First-principles data

Within MACE-MPA-0 (machine-learned potential), Mo5ZrGe2 [#115] is found to have a wavenumber of the lowest-lying optical phonon at the Brillouin zone centre (negative if imaginary) of 104.0 cm^-1.